Computed values

According to HISS, a (100) slab of monoclinic RuNi4Al5 (#12) (17.8 Å film) (remark: doubtful: it includes the strain energy of another functional's geometry) has a surface energy of 2.06 J/m2.
At the HISS level, Mg substituting for In (8-fold site) in La9Ru4In5 (I4/mmm) (1 in 10) shows a density of states within about 0.4 eV of the Fermi level of 0.503 states/eV per atom.
According to HSE06, the (100) surface of Cd5STe4 (I-4m2) (4.5 Å film) has a surface energy of 0.20 J/m2.
According to MACE-MPA-0 (machine-learned potential), tetragonal K4Ca4AsP3 (#107) has a transverse speed of sound in a polycrystal of 2.203 km/s and an elastic Debye temperature of 232.7 K.
According to HSE06, tetragonal Mg5Au3 (#140) has a density of states within about 0.4 eV of the Fermi level of 0.225 states/eV per atom.
At the optPBE-vdW level, Ta2V2Cr3W5Mo4 (I-42m) (remark: doubtful: it includes the strain energy of another functional's geometry) shows an energy of formation of -0.01 eV/atom.
At the HSE06 level, a neutral Ni_Ga center in monoclinic La2Ni3Ga2 (#11) (28-atom cell) shows a density of states within about 0.4 eV of the Fermi level of 0.506 states/eV per atom.
According to HSE06, a Br_B center (3-fold site) in orthorhombic Ta3B4 (#71) (1 in 20) has a density of states within about 0.4 eV of the Fermi level of 0.294 states/eV per atom.
At the PET-OMat-S+D3(BJ) (machine-learned potential) level, triclinic AlGa4N3As2 (#1) shows an energy of formation of -0.39 eV/atom.
According to r2SCAN+D3(BJ), a Ge_C center in rhombohedral Y2CBr2 (#166) (1 in 7) has a substitution energy of 0.18 eV.
According to rVV10, a nanosheet of trigonal CuAs2Se (#156) (1 layer) (remark: doubtful) has a work function of 4.51 eV.
According to r2SCAN, triclinic NaCaNi4In4 (#2) has an energy of formation of -0.15 eV/atom.